{"compound": "SnAg4Se5", "space_group": "I4/m", "method": "DFT-r2SCAN", "minimum silver–selenium bond distance d_min [angstrom]": 2.68, "minimum tin–selenium bond distance d_min [angstrom]": 2.68}
{"compound": "Pt2PdAgO6", "space_group": "Cmmm", "method": "DFT-r2SCAN", "minimum palladium–oxygen bond distance d_min [angstrom]": 1.99, "minimum platinum–oxygen bond distance d_min [angstrom]": 2.01, "minimum silver–oxygen bond distance d_min [angstrom]": 2.30}
{"compound": "BiCa2K2P", "space_group": "P4mm", "method": "r2SCAN+rVV10", "minimum calcium–phosphorus bond distance d_min [angstrom]": 2.91, "minimum calcium–bismuth bond distance d_min [angstrom]": 3.16, "minimum potassium–bismuth bond distance d_min [angstrom]": 3.39, "minimum potassium–phosphorus bond distance d_min [angstrom]": 3.44}
{"compound": "Pb2PO4I", "space_group": "P21/c", "method": "DFT-r2SCAN", "minimum phosphorus–oxygen bond distance d_min [angstrom]": 1.53, "minimum lead–oxygen bond distance d_min [angstrom]": 2.40, "minimum lead–iodine bond distance d_min [angstrom]": 3.29}
{"compound": "WBa3O5Br2", "space_group": "Cmcm", "method": "DFT-r2SCAN", "minimum tungsten–oxygen bond distance d_min [angstrom]": 1.74, "minimum barium–oxygen bond distance d_min [angstrom]": 2.63, "minimum barium–bromine bond distance d_min [angstrom]": 3.26}
{"compound": "Rb4CeNp3S8", "space_group": "R-3m", "method": "r2SCAN+rVV10", "minimum neptunium–sulfur bond distance d_min [angstrom]": 2.84, "minimum cerium–sulfur bond distance d_min [angstrom]": 2.87, "minimum rubidium–sulfur bond distance d_min [angstrom]": 3.32}
{"compound": "NiCa2AsO6", "space_group": "P21/m", "method": "r2SCAN+U", "minimum arsenic–oxygen bond distance d_min [angstrom]": 1.80, "minimum nickel–oxygen bond distance d_min [angstrom]": 1.89, "minimum calcium–oxygen bond distance d_min [angstrom]": 2.31}
{"compound": "SnY2CaO6", "space_group": "R-3", "method": "DFT-r2SCAN", "minimum tin–oxygen bond distance d_min [angstrom]": 2.07, "minimum yttrium–oxygen bond distance d_min [angstrom]": 2.21, "minimum calcium–oxygen bond distance d_min [angstrom]": 2.33}
{"compound": "IrRhMg4Ge2", "space_group": "P-6m2", "method": "DFT-r2SCAN", "minimum iridium–germanium bond distance d_min [angstrom]": 2.47, "minimum rhodium–germanium bond distance d_min [angstrom]": 2.47, "nearest-neighbour Mg–Mg distance [angstrom]": 2.86}
{"compound": "Y4SrS5", "space_group": "C2/m", "method": "DFT-r2SCAN", "minimum yttrium–sulfur bond distance d_min [angstrom]": 2.72, "minimum strontium–sulfur bond distance d_min [angstrom]": 2.87}
{"compound": "SnHfScC", "space_group": "P-6m2", "method": "DFT-r2SCAN", "minimum hafnium–carbon bond distance d_min [angstrom]": 2.25, "minimum scandium–carbon bond distance d_min [angstrom]": 2.32, "minimum hafnium–tin bond distance d_min [angstrom]": 3.08, "minimum scandium–tin bond distance d_min [angstrom]": 3.13}
{"compound": "GaAgPtPd", "space_group": "P4mm", "method": "DFT-r2SCAN", "minimum palladium–gallium bond distance d_min [angstrom]": 2.59, "minimum platinum–gallium bond distance d_min [angstrom]": 2.60, "minimum palladium–silver bond distance d_min [angstrom]": 2.88}
{"compound": "Y5In3Al", "space_group": "P63/mcm", "method": "DFT-r2SCAN", "minimum yttrium–aluminum bond distance d_min [angstrom]": 3.03, "minimum yttrium–indium bond distance d_min [angstrom]": 3.12, "nearest-neighbour Y–Y distance [angstrom]": 3.32}
{"compound": "CdCsH", "space_group": "Cmcm", "method": "r2SCAN+rVV10", "minimum cadmium–hydrogen bond distance d_min [angstrom]": 1.94, "minimum cesium–hydrogen bond distance d_min [angstrom]": 3.22}
{"compound": "SnAu6Li5", "space_group": "Immm", "method": "DFT-r2SCAN", "minimum lithium–gold bond distance d_min [angstrom]": 2.64, "minimum gold–tin bond distance d_min [angstrom]": 2.86}
{"compound": "C10H20I2Si2", "space_group": "P-1", "method": "r2SCAN+rVV10", "minimum carbon–hydrogen bond distance d_min [angstrom]": 1.09, "nearest-neighbour C–C distance [angstrom]": 1.34, "minimum silicon–carbon bond distance d_min [angstrom]": 1.87, "minimum carbon–iodine bond distance d_min [angstrom]": 2.12}